Simulation summary

compound; space group; case; functional; remark; result
AlN; P63mc; In on Al's site at the I2 stacking fault on (0001), charge 0; HSE06 on r²SCAN geometries; not checked against measurements; ΔE_seg (site adjacent to the fault plane, nearest position, negative = segregation favored) -0.182 eV
Al; Fm-3m; Al-site Pb at the (111) ISF; r²SCAN (VASP); not checked against measurements; ΔE_seg (site adjacent to the fault plane, nearest position, negative = segregation favored) -0.121 eV
AlAs; F-43m; As-site Ge at the (111) ISF, defect charge of -1; HSE06 on r²SCAN geometries; not checked against measurements; "dopant segregation energy at the site closest to the fault plane, taken from the side of the polar fault with the lower dopant energy, negative values meaning segregation is favored 0.018 eV; dopant segregation energy at the most favorable site near the fault, taken from the side of the polar fault with the lower dopant energy, negative values meaning segregation is favored -0.004 eV"
Ru; P63/mmc; substitutional Si on the Ru site at the maximum of the generalized stacking fault energy (GSFE) curve for 1/3[-12-10] slip on the (10-10) plane; RPBE on r²SCAN geometries; not checked against measurements; "ΔE_seg (site adjacent to the fault plane, nearest position, negative = segregation favored) -0.276 eV; segregation energy at the lowest-energy site near the fault (negative = bound) -0.681 eV"